{"formula": "orthorhombic Sc2GeTe", "sg": "Cmcm", "case": "(010) facet", "xc": "DFT (r2SCAN)", "electron work function [eV]": 3.66}
{"formula": "tetragonal YHf2Re6", "sg": "I41/amd", "case": "(100) facet", "xc": "DFT (r2SCAN)", "electron work function [eV]": 3.85}
{"formula": "Mn2Rh3Sb", "sg": "P-3m1", "case": "(10-12) surface", "xc": "DFT (r2SCAN)", "electron work function [eV]": 4.17}
{"formula": "θ-dinickel silicide", "case": "(10-12) facet, no spin", "xc": "DFT (r2SCAN)", "electron work function [eV]": 4.97, "experiment": "Ni2Si (Pnma): work function = 4.94 eV"}
{"formula": "tetragonal Zr15Ag2Hg2Sn", "sg": "P42/m", "case": "(211) facet", "xc": "r2SCAN+rVV10", "electron work function [eV]": 3.62}
{"formula": "cubic Th4RhSn4", "sg": "P-43m", "case": "(310) facet", "xc": "DFT (r2SCAN)", "electron work function [eV]": 3.82}
{"formula": "tetragonal LaRu2Ge2", "sg": "I4/mmm", "case": "(001) facet", "xc": "DFT (PBEsol)", "electron work function [eV]": 2.45}
{"formula": "Th2Cr2C3", "sg": "C2/m", "case": "(40-1) surface, no spin", "xc": "DFT (PBEsol)", "electron work function [eV]": 3.31}
{"formula": "hexagonal WCo5", "sg": "P63/mmc", "case": "(10-12) facet", "xc": "DFT (r2SCAN)", "electron work function [eV]": 4.76}
{"formula": "tetragonal Ru4Ta3O14", "sg": "P42/mnm", "case": "(001) facet", "xc": "DFT (r2SCAN)", "electron work function [eV]": 5.07}
{"formula": "LaThB4C2", "sg": "R-3m", "case": "(0001) surface", "xc": "DFT (r2SCAN)", "electron work function [eV]": 2.52}
{"formula": "triclinic Sc5Te4Se4", "sg": "P-1", "case": "(001) facet", "xc": "r2SCAN+rVV10", "electron work function [eV]": 6.83}